DFT results

crystal  space group  system  functional  remark  result
α-quartz silica  P3_221  N-S pair (NO–SO), charge -1, atom: S with 2 Si at 2.05 to 2.14 Å, part of the defect  HSE06 ΔSCF on r2SCAN geometries  such values missed their lab check, which had only other elements  S 2p core-level binding energy shift relative to substitutional S on the O site in charge state 0 -1.36 eV
molybdenite (molybdenum disulfide)  P6_3/mmc  N-H pair (N_S–H_i), 2H polytype, at the measured lattice, charge 0, atom: S with 3 Mo at 2.40 to 2.42 Å, 3.2 Å from the defect  HSE06 ΔSCF on r2SCAN geometries  such values missed their lab check, which had only other elements  S 2p BE shift vs. pristine crystal -0.06 eV
diamond cubic silicon  -  In-S pair (InSi–SSi), charge +1, atom: S with 3 Si at 2.35 to 2.36 Å and 1 In at 2.73 Å, part of the defect  r2SCAN ΔSCF  such values missed their lab check, which had only other elements; one k-point can split like atoms by about 0.3 eV; less sure, as charge may have moved towards the hole  S 2p core-level binding energy shift relative to substitutional S on the Si site in charge state 0 0.84 eV; final-state contribution to the S 2p core-level shift relative to S on the Si site in charge state 0 0.27 eV
2H-WS2  P63/mmc  Cl on S's site next to interstitial H, 2H polytype, at the measured lattice, charge 0, atom: S with 3 W at 2.38 to 2.41 Å, 3.7 Å from the defect  r2SCAN ΔSCF  such values missed their lab check, which had only other elements  S 2p BE shift vs. pristine crystal -0.17 eV; initial-state contribution to the S 2p core-level shift relative to the perfect crystal -0.15 eV; final-state contribution to the S 2p core-level shift relative to the perfect crystal -0.02 eV